Simulation summary

NaNbV2O8 (C2/m) by r2SCAN+rVV10 → computed band gap E_g 2.5 eV
HfCoAl (Pnma) by DFT (r2SCAN) → mean atomic volume 15 Å3/atom
SrMg (Pm-3m) by DFT (PBE) → formation enthalpy -0.1 eV atom⁻¹
Zr3Ni2Be4 (C2/m) by DFT (r2SCAN) → bulk modulus B 130 GPa
hexagonal neodymium hydroxide, ISPIN = 1 by r2SCAN+rVV10 (remark: 4f levels left out) → computed band gap E_g 4.2 eV
Sr2CrRuO6 (Cmc21), transition: Curie by PBE+U linear response, Monte Carlo → Curie temperature from linear-response exchange parameters 537 K
NaTlF4 (I41/amd) by optB86b-vdW → computed band gap E_g 2.0 eV
CaRhSn2 (Cmcm) by DFT (PBE) → net magnetization 0.0 μB per atom